## intermetallic W5Nb3 (P-4m2)
r2SCAN meta-GGA results
calculated band gap: 0.00 eV

## Ga4PAsSb2 (Amm2)
HSE06 hybrid DFT results
calculated band gap: 0.72 eV

## ScSbSe3 (P21/m), +2% strain along [100], no Poisson relaxation
DD-RSH-CAM results
calculated band gap: 1.24 eV

## IrSnTe4 (iridium tin telluride) (C2/m), +4.5% [001] uniaxial strain
HSE06 hybrid DFT results
calculated band gap: 0.00 eV

## Nb4CN (C2/m)
revTPSS results
calculated band gap: 0.00 eV

## Ag2CuGaF6 (C2/m)
HSE06 hybrid DFT results
remark: doubtful: it relaxed to a cell whose proportions differ from the given one's by over 8%
calculated band gap: 2.73 eV

## Mg2ZnO3 (I4/mmm), -1.6% uniaxial strain along [001]
HSE06 hybrid DFT results
calculated band gap: 4.41 eV

## intermetallic Mg4RhCu (I422), applied [110]–[001] shear of +2.25%
HSE06 hybrid DFT results
calculated band gap: 0.00 eV

## AlBN2 (P3m1), (0001)-plane biaxial strain: +0.5%
rSCAN results
calculated band gap: 4.99 eV

## VNi2Al3 (P4/mmm)
optB88-vdW results
calculated band gap: 0.00 eV

## NiWB2 (nickel tungsten boride) (Pm)
HISS results
calculated band gap: 0.00 eV

## intermetallic Ba2Ag (I4/mcm)
DFT (PBEsol) results
calculated band gap: 0.00 eV